* Ga5AlCo4Ir2 in I4/mmm, no. 139: HSE06 hybrid DFT calculated band gap 0.0 eV
* PdNi3Si2 in P4mm: DFT (PBEsol) bulk modulus 207 GPa
* Ga4Se3S5 in P1, no. 1, (001)-plane biaxial strain: +1.2%: DFT (PBEsol) (remark: without LO-TO splitting) highest zone-center phonon 378 cm⁻¹
* B1 PbTe, +2.25% axial strain along [110] at fixed cross-section: r2SCAN meta-GGA energy relative to the unstrained cell 3.957 meV/atom, uniaxial stress, positive in tension 1.583 GPa
* GeSi10C in P3m1, no. 156: GFN1-xTB (tight binding) elastic constant C11 -503.5 GPa, elastic constant C12 758.2 GPa, elastic constant C13 66.42 GPa, elastic constant C33 193.7 GPa, elastic constant C44 -112.6 GPa
* Zr3S3SeTe2 in Cm, -3% biaxial strain in the (001) plane: DFT-LDA (remark: doubtful: the gap is so narrow that the bands may be crossed or inverted) calculated smallest direct gap 0.058 eV
* Sn3Si5 in R3m, no. 160, at the lattice parameters of Ge3Si5: HSE12s+SOC calculated band gap 0.0 eV
* Hf2CN in Pmma, on the lattice of Nb2CN: DFT (PBEsol) calculated band gap 0.0 eV
* CsI2 in C2/m, +4.5% shear strain between [010] and [100]: DFT (PBEsol) lowest optical phonon at the zone centre (negative if imaginary) 11.56 cm⁻¹, mean electronic relative permittivity 4.611, long-wavelength refractive index (mean over directions) 2.147
* Ag2CaSrP2 in P-3m1, no. 164: r2SCAN meta-GGA lowest optical phonon at the zone centre (negative if imaginary) 77.71 cm⁻¹, mean lattice thermal conductivity at 300 K 3.049 W/(m K), lattice thermal conductivity across the c axis at 300 K 3.471 W/(m K), lattice thermal conductivity along the c axis at 300 K 2.204 W/(m K), mean lattice thermal conductivity at 300 K with a single isotope of each element 3.070 W/(m K)
* rhombohedral perovskite AlBiO3, (11-20)-plane biaxial strain: +0.8%: TM energy relative to the unstrained cell 1.037 meV/atom, mean in-plane stress, positive in tension 2.309 GPa
* Rh3Ti2Y in P4/mmm, no. 123: PET-OMAD-S (machine-learned potential) volume 16 Å³ per atom
* In6NP2As3 in P3m1, no. 156, (0001)-plane biaxial strain: +1%: LC-ωPBE calculated band gap 3.9 eV
* GaInPAs in P3m1, no. 156: WC (remark: doubtful: it includes the strain energy of another functional's geometry) formation energy -0.2 eV per atom
* NaCsCl2 in P4/nmm, no. 129: DFT (PBEsol) static dielectric constant 9
* Zn4Cd2S3Se3 in P3m1, no. 156, +1% (10-10) biaxial strain, out-of-plane dimension fixed: mTASK calculated smallest direct gap 2.326 eV
* HfMoGe in Pnma, +1.5% biaxial strain in the (100) plane: DFT (PBEsol) (remark: without LO-TO splitting) highest zone-center phonon 296 cm⁻¹
* Al3InN3As in R3m, no. 160, (0001)-plane biaxial strain: -0.75%: DFT (PBEsol) calculated band gap 0.0 eV
* InAgCl3Br in P1, no. 1: r2SCAN meta-GGA (remark: without LO-TO splitting) highest zone-center phonon 311 cm⁻¹
* LaSc2Si6 in P6/mmm, no. 191: PET-OMat-S (machine-learned potential) bulk modulus 81 GPa
* TaTi2Si3 in Pmmm, no. 47: r2SCAN meta-GGA formation energy -0.4 eV per atom
* C15 NbCr2 in Fd-3m, -0.8% uniaxial strain along [001]: HSE06 hybrid DFT (remark: without LO-TO splitting) highest zone-center phonon 417 cm⁻¹
* Li2RbCsBr3Cl in Amm2, no. 38: r2SCAN meta-GGA formation energy -2.0 eV per atom
* Ru2TiHf in Fm-3m, no. 225, (001)-plane biaxial strain: +1.2%: mBEEF density of states within about 0.2 eV of the Fermi level 0.200 states/eV per atom, energy relative to the unstrained cell 5.427 meV/atom, mean in-plane stress, positive in tension 5.489 GPa